Calculations on BiK2RbCl6 (#146) with r²SCAN with spin–orbit coupling yield an E_g (r2SCAN+SOC) of 3.48 eV. Calculations on C5H3AgBrNO3S (#15) with r²SCAN+rVV10 yield an average Bader volume per Br atom of 31.8 Å^3.